First-principles data

r²SCAN gives In2PtBaGe (I4mm, no. 107) an unscreened intraband plasma energy of 4.91 eV, a smallest principal Drude plasma energy ħω_p of 4.79 eV, a lowest plasmon energy of 11.73 eV, a solar absorptance of an opaque sample of 43 %, a fraction of daylight transmitted by a 10-nm-thick film of 23 % and a hyperbolic window width of 0.00 eV.

r²SCAN gives Al3Pd12Nb (P4/mmm, no. 123) an unscreened intraband plasma energy of 3.36 eV, a smallest principal Drude plasma energy ħω_p of 2.41 eV, a quasi-static Q_LSPR (−ε1/ε2) at 633 nm of 0.09, a solar absorptance of an opaque sample of 38 %, a fraction of daylight transmitted by a 10-nm-thick film of 14 % and a hyperbolic window width of 0.00 eV.

r²SCAN predicts that InAu2U (Fm-3m, no. 225) has an unscreened intraband plasma energy of 4.07 eV, a lowest plasmon energy of 12.70 eV, a quasi-static Q_LSPR (−ε1/ε2) at 633 nm of 0.77, a solar absorptance of an opaque sample of 36 %, a fraction of daylight transmitted by a 10-nm-thick film of 33 % and an average imaginary part of the interband relative permittivity (800–2500 nm) of 53.

r²SCAN gives ZrInBa2O6 (P4/mmm, no. 123) an unscreened intraband plasma energy of 1.94 eV, a smallest principal Drude plasma energy ħω_p of 1.85 eV, a lowest plasmon energy of 1.55 eV, a width of the transparent region above the plasmon frequency of 3.86 eV, a solar absorptance of an opaque sample of 77 % and a fraction of daylight transmitted by a 10-nm-thick film of 98 %.

r²SCAN predicts that Y6As2P3Se (C2/m, no. 12) has an unscreened intraband plasma energy of 3.37 eV, a smallest principal Drude plasma energy ħω_p of 3.28 eV, a lowest plasmon energy of 1.00 eV, a width of the transparent region above the plasmon frequency of 0.43 eV, a solar absorptance of an opaque sample of 65 % and a fraction of daylight transmitted by a 10-nm-thick film of 44 %.

r²SCAN gives Ga3Ag2Ba (Cmcm, no. 63) an unscreened intraband plasma energy of 3.01 eV, a smallest principal Drude plasma energy ħω_p of 2.04 eV, a lowest plasmon energy of 10.87 eV, a quasi-static Q_LSPR (−ε1/ε2) at 633 nm of 0.16, a solar absorptance of an opaque sample of 38 % and a fraction of daylight transmitted by a 10-nm-thick film of 19 %.

r²SCAN predicts that PtIr2Ge4 (C2/m, no. 12) has an unscreened intraband plasma energy of 3.90 eV, a smallest principal Drude plasma energy ħω_p of 2.54 eV, a lowest plasmon energy of 19.59 eV, a solar absorptance of an opaque sample of 52 %, a fraction of daylight transmitted by a 10-nm-thick film of 24 % and a hyperbolic window width of 0.15 eV.

r²SCAN predicts that Fe2NbB4 (Immm, no. 71) has an unscreened intraband plasma energy of 3.14 eV, a lowest plasmon energy of 23.85 eV, a solar absorptance of an opaque sample of 45 %, a fraction of daylight transmitted by a 10-nm-thick film of 21 % and an average imaginary part of the interband relative permittivity (800–2500 nm) of 36.

r²SCAN gives AlPdRuTi (P4mm, no. 99) an unscreened intraband plasma energy of 3.48 eV, a smallest principal Drude plasma energy ħω_p of 1.51 eV, a lowest plasmon energy of 17.42 eV, a solar absorptance of an opaque sample of 48 %, a fraction of daylight transmitted by a 10-nm-thick film of 23 % and a hyperbolic window width of 0.00 eV.

r²SCAN gives Sc2MgHf (R-3m) an unscreened intraband plasma energy of 2.23 eV, a smallest principal Drude plasma energy ħω_p of 0.61 eV, a lowest plasmon energy of 13.50 eV, a quasi-static Q_LSPR (−ε1/ε2) at 633 nm of 0.26, a solar absorptance of an opaque sample of 39 % and a fraction of daylight transmitted by a 10-nm-thick film of 26 %.

r²SCAN predicts that Al4CuLa3 (Pmmn, no. 59) has an unscreened intraband plasma energy of 2.30 eV, a smallest principal Drude plasma energy ħω_p of 1.72 eV, a lowest plasmon energy of 12.18 eV, a quasi-static Q_LSPR (−ε1/ε2) at 633 nm of 0.09, a solar absorptance of an opaque sample of 41 % and a fraction of daylight transmitted by a 10-nm-thick film of 21 %.

r²SCAN predicts that Rh5Y (P6/mmm, no. 191) has an unscreened intraband plasma energy of 5.49 eV, a smallest principal Drude plasma energy ħω_p of 5.06 eV, a lowest plasmon energy of 9.49 eV, a quasi-static Q_LSPR (−ε1/ε2) at 633 nm of 0.63, a solar absorptance of an opaque sample of 28 % and a fraction of daylight transmitted by a 10-nm-thick film of 19 %.

r²SCAN predicts that Zn2AuZr (Cmcm, no. 63) has an unscreened intraband plasma energy of 3.97 eV, a smallest principal Drude plasma energy ħω_p of 3.33 eV, a lowest plasmon energy of 13.79 eV, a solar absorptance of an opaque sample of 42 %, a fraction of daylight transmitted by a 10-nm-thick film of 22 % and a hyperbolic window width of 0.00 eV.

r²SCAN gives ZrBiS2 (C2/c, no. 15) an unscreened intraband plasma energy of 5.00 eV, a smallest principal Drude plasma energy ħω_p of 4.05 eV, a lowest plasmon energy of 8.28 eV, a quasi-static Q_LSPR (−ε1/ε2) at 633 nm of 0.12, a solar absorptance of an opaque sample of 45 % and a fraction of daylight transmitted by a 10-nm-thick film of 52 %.

r²SCAN gives Au4CuMg5 (P4/mmm, no. 123) an unscreened intraband plasma energy of 8.29 eV, a smallest principal Drude plasma energy ħω_p of 8.17 eV, a lowest plasmon energy of 7.85 eV, a quasi-static Q_LSPR (−ε1/ε2) at 633 nm of 2.2, a solar absorptance of an opaque sample of 14 % and a fraction of daylight transmitted by a 10-nm-thick film of 24 %.

r²SCAN predicts that Zn5PtNi2Mg2 (P4/mbm, no. 127) has an unscreened intraband plasma energy of 4.76 eV, a smallest principal Drude plasma energy ħω_p of 4.19 eV, a lowest plasmon energy of 13.92 eV, a quasi-static Q_LSPR (−ε1/ε2) at 633 nm of 0.32, a solar absorptance of an opaque sample of 35 % and a fraction of daylight transmitted by a 10-nm-thick film of 26 %.

r²SCAN gives BaSrGa2 (P4/mmm) an unscreened intraband plasma energy of 4.61 eV, a smallest principal Drude plasma energy ħω_p of 3.23 eV, a lowest plasmon energy of 3.89 eV, a width of the transparent region above the plasmon frequency of 0.00 eV, a quasi-static Q_LSPR (−ε1/ε2) at 633 nm of 0.39 and a solar absorptance of an opaque sample of 37 %.

r²SCAN gives Al16Pt7Hf6 (Fm-3m, no. 225) an unscreened intraband plasma energy of 2.85 eV, a solar absorptance of an opaque sample of 50 %, a fraction of daylight transmitted by a 10-nm-thick film of 27 % and an average imaginary part of the interband relative permittivity (800–2500 nm) of 22.

r²SCAN predicts that GaTa4C2 (Cmcm, no. 63) has an unscreened intraband plasma energy of 3.33 eV, a smallest principal Drude plasma energy ħω_p of 2.63 eV, a lowest plasmon energy of 22.10 eV, a solar absorptance of an opaque sample of 44 %, a fraction of daylight transmitted by a 10-nm-thick film of 22 % and a hyperbolic window width of 0.00 eV.

r²SCAN predicts that SnCuPt6 (Fm-3m, no. 225) has an unscreened intraband plasma energy of 4.29 eV, a quasi-static Q_LSPR (−ε1/ε2) at 633 nm of 0.17, a solar absorptance of an opaque sample of 35 %, a fraction of daylight transmitted by a 10-nm-thick film of 15 % and an average imaginary part of the interband relative permittivity (800–2500 nm) of 55.

r²SCAN gives Ni8GeAs2 (C2/m) an unscreened intraband plasma energy of 3.67 eV, a smallest principal Drude plasma energy ħω_p of 3.04 eV, a lowest plasmon energy of 18.81 eV, a quasi-static Q_LSPR (−ε1/ε2) at 633 nm of 0.25, a solar absorptance of an opaque sample of 41 % and a fraction of daylight transmitted by a 10-nm-thick film of 29 %.

r²SCAN predicts that RhZrGe2 (Pbam, no. 55) has an unscreened intraband plasma energy of 2.05 eV, a smallest principal Drude plasma energy ħω_p of 1.66 eV, a lowest plasmon energy of 18.64 eV, a solar absorptance of an opaque sample of 47 %, a fraction of daylight transmitted by a 10-nm-thick film of 24 % and a hyperbolic window width of 0.00 eV.

r²SCAN predicts that Au8In2Bi (P-1) has an unscreened intraband plasma energy of 5.01 eV, a smallest principal Drude plasma energy ħω_p of 4.22 eV, a lowest plasmon energy of 10.60 eV, a quasi-static Q_LSPR (−ε1/ε2) at 633 nm of 0.95, a solar absorptance of an opaque sample of 27 % and a fraction of daylight transmitted by a 10-nm-thick film of 23 %.

r²SCAN predicts that AlGaY2Ge (Pmmn, no. 59) has an unscreened intraband plasma energy of 2.72 eV, a smallest principal Drude plasma energy ħω_p of 2.56 eV, a lowest plasmon energy of 14.26 eV, a quasi-static Q_LSPR (−ε1/ε2) at 633 nm of 0.07, a solar absorptance of an opaque sample of 47 % and a fraction of daylight transmitted by a 10-nm-thick film of 32 %.